Computed values

rVV10 run on SbSeCl (P3m1, no. 156), 2D sheet, N = 2 layers (remark: doubtful) finished: E_vac − E_CBM = 4.63 eV
MS1 run on SnTiO3 (P21/m), (010) surface, 3.7 Å film finished: E_vac − E_CBM = 2.96 eV
HSE06 hybrid DFT run on Hf2ZrS4Se2, neutral S vacancy (site 3 of 4) in a sheet, 27-atom cell (remark: doubtful) finished: E_vac − E_CBM = 4.63 eV
HLE17 run on Mn2As2O7 (C2/m), (110) surface, 15.7 Å film (remark: not the ground state) finished: E_vac − E_CBM = 5.57 eV
optB88-vdW run on K2SnBr4(100) surface (C2/m, no. 12), d_slab = 18.6 Å finished: E_vac − E_CBM = 2.67 eV
TASK run on tolovkite (IrSbS) (P213, no. 198), (001) slab, d_slab = 9.0 Å finished: E_vac − E_CBM = 4.25 eV
WC run on Ba2CaWO6 (C2/m), (010) surface, 5.9 Å film finished: E_vac − E_CBM = 1.39 eV
HSE06 hybrid DFT run on KTlCu2Cl4(100) surface (I222, no. 23), d_slab = 11.0 Å finished: E_vac − E_CBM = 3.08 eV
r2SCAN meta-GGA run on Ca2NH(11-20) surface (R-3m, no. 166), d_slab = 14.1 Å finished: E_vac − E_CBM = 1.38 eV
PBEsol+D3 run on Li2O (Pnma), (010) surface, 9.3 Å film finished: E_vac − E_CBM = 1.18 eV
HSE06 hybrid DFT run on Lu2O3(0001) surface (R-3c, no. 167), d_slab = 7.4 Å finished: E_vac − E_CBM = 1.16 eV [experiment: Lu2O3 (Ia-3): electron affinity = 2 eV]
TASK run on B2PAs (I-42d), (110) surface, 11.5 Å film finished: E_vac − E_CBM = 4.76 eV
r2SCAN meta-GGA run on Al3B2As5(100) surface (I-4m2, no. 119), d_slab = 7.4 Å finished: E_vac − E_CBM = 4.46 eV
MVS run on ordered Hf0.75Ti0.25SSe (Cm, no. 8), 2D sheet, N = 2 layers (remark: doubtful) finished: E_vac − E_CBM = 5.70 eV
r2SCAN meta-GGA run on CdSnO2(110) surface (P21/m, no. 11), d_slab = 8.3 Å finished: E_vac − E_CBM = 3.45 eV
PBE0@PBE run on Cs2PtF6(110) surface (Fm-3m, no. 225), d_slab = 12.7 Å finished: E_vac − E_CBM = 3.11 eV
r2SCAN meta-GGA run on half-Heusler ScNiBi (F-43m), (110) surface, 8.7 Å film finished: E_vac − E_CBM = 3.65 eV
HSE06+D3 run on GeAsSe (C2/m), sheet, 3 layers finished: E_vac − E_CBM = 3.99 eV
vdW-DF3-opt2 run on ZnSiO3(010) surface (Pnc2, no. 30), d_slab = 14.4 Å finished: E_vac − E_CBM = 4.16 eV
r2SCAN meta-GGA run on scheelite ErVO4(001) surface, d_slab = 8.3 Å finished: E_vac − E_CBM = 4.85 eV
HSE06 hybrid DFT run on ThNCl(100) surface (P4/nmm, no. 129), d_slab = 12.1 Å finished: E_vac − E_CBM = 1.51 eV
HSE06 hybrid DFT run on Y2NiZnO6 (R-3), (11-20) surface, 8.1 Å film finished: E_vac − E_CBM = 5.37 eV
DFT (PBEsol) run on YbF3 (Pnma), (010) surface, 13.5 Å film (remark: 4f levels left out) finished: E_vac − E_CBM = 2.31 eV
DFT (PBEsol) run on RbBaHgBi (F-43m), (110) surface, 5.9 Å film finished: E_vac − E_CBM = 2.02 eV